First-principles data

| crystal | case | theory | remark | energy per atom above the bulk-metal reference [eV] | average binding energy per atom of the supported cluster, free-atom reference (positive = bound) [eV] |
|---|---|---|---|---|---|
| a 2-atom Pd cluster on Si(111), with one CH3 on each top Si atom | lowest form found, unreacted with the surface | GGA-PBEsol | the same calculation in r2SCAN+rVV10 missed its lab check; an atom lies within the surface; a lower flat form between the capping groups may have been missed; a much lower form may have been missed; rests on an intact structure that is metastable against reacting with the surface; a lower structure may have been missed; a cluster reacted with the surface in this method; the heaped form may be barely stable, or a saddle | 2.33 | 2.12 |